A C atom (bonded to H and 2 C, and to Ir of the surface; C-C 1.45 to 1.50 Å, C-surface Ir 2.18 Å) of intact adsorbed Ir(acac)3 on adsorbate-free Ir (111) facet (coverage 0.63 per nm²) was studied in r2SCAN+rVV10, where its interatomic distance between bonded C and H atoms equals 1.10 angstrom and its height relative to the topmost heavy atom of the surface before adsorption equals 2.1 angstrom. initially bare α-Al2O3(1-102), after adsorbing 0.8 HF per nm² (1.22 nm² cell) was studied in r2SCAN+rVV10, where its vacuum level shift relative to the unmodified surface, referenced to the electrostatic potential deep in the slab equals 0.28 eV. Within rev-vdW-DF2, OC(O)CHCO adsorbed on Pt(111) is found to have a nearest surface Pt distance from adsorbate C of 2.02 angstrom, a nearest surface Pt distance from adsorbate O of 2.04 angstrom, a r_max(O–C), adsorbate-internal bonds of 1.32 angstrom, a maximum C–C bond distance in the adsorbate of 1.53 angstrom and a length of the C–H bond in the adsorbed state of 1.10 angstrom. Within rev-vdW-DF2//r2SCAN+rVV10, the reaction O-H* + GaMe3 → O-GaMe2* + CH4 (first ligand exchange) on hydroxylated monoclinic-phase HfO₂(1̄11) slab with 2.3 on-top OH, 2.3 bridging OH and 2.3 H₂O per nm² (1.31 nm² cell) (remark: not checked against measurements) is found to have a reaction energy ΔE, separated reactants → separated products of -1.82 eV, an energy of the separated products relative to the separated reactants, at the best site found of -1.95 eV, an energy change from separated reactants to products still adsorbed on the surface of -2.05 eV and an E_des (product) of 0.23 eV. Within r2SCAN meta-GGA, Cu on Si's site in zinc-blende SiGe [F-43m] (an ordered alloy, net spin 0 μB at charge -1 and 1 μB at charge -2) (remark: the spin is unsure; such barriers missed their lab check, and real ones can be far lower) is found to have a ΔEb for electron capture, q = -1 (classical, from potential energy curves along the configuration coordinate) of 0.10 eV, an activation barrier for capture of an electron at charge -1, Marcus model of 0.13 eV and a non-radiative hole-capture barrier by Marcus theory, starting from charge state -2 of 1.17 eV. An N atom (bonded to H, C and N) of intact adsorbed 1,2,4-triazole on amorphous SiO₂ surface at a coverage of 4.1 F atoms per nm² (coverage 0.69 per nm²) was studied in r2SCAN on r2SCAN+rVV10 geometries (remark: one small patch, and a learned potential made the glass; the surface is metastable, as it has a lower form), where its ground-state q_Bader(N) equals -0.90 e, its N Bader charge (core-hole state, incl. hole charge) equals -1.01 e and its adsorbate's uptake of Bader electrons in response to core ionisation (overstates the charge transfer) equals 0.10. the hydroxylated bixbyite Y₂O₃(111) surface bearing 3.1 bridging OH/nm², after 3.1 OH/nm² were substituted by Br (1.94 nm² cell) was studied in r2SCAN+rVV10 (remark: from a provisional projection), where its ICOHP(Br-Y), mean for added Br bonded to 3 Y equals -2.18 eV and its ICOBI bond index of the Br–Y bonds, averaged over added Br with Y coordination number 3 equals 0.34. Interstitial sodium in luzonite AlGa₃As₄ (an ordered alloy, with the pure elements as reservoirs) was studied in r2SCAN with HSE06 band edges (remark: a lower state may be missing; not checked against measurements), where its midgap formation energy equals 0.70 eV and its most stable charge state with the Fermi level at midgap equals 1 e.